{"compound": "vacancy-compensated Er-doped Pca2₁ ZrO₂, Er on 6.25% of cation sites and vacancies on 1.56% of O sites", "system": "+2% biaxial strain relative to the polar phase's (111) plane, lowest-energy orientation for this phase, one Zr₃₀Er₂O₆₃ SQS cell", "method": "LDA", "remark": "not checked against measurements", "energy relative to the polar orthorhombic Pca2_1 film [meV per formula unit]": 0.0}
{"compound": "monoclinic (P21/c) Hf0.5Zr0.5O2 with Be on 3.12% of the cation sites and compensating vacancies on 1.56% of the O sites", "system": "clamped to the polar phase's (111) plane at -2% biaxial strain, in its own lowest orientation, one quasi-random Zr16Hf15BeO63 cell", "method": "r²SCAN", "remark": "not checked against measurements; the monoclinic phase is strongly distorted", "energy relative to the polar orthorhombic Pca2_1 film [meV per formula unit]": -14.9}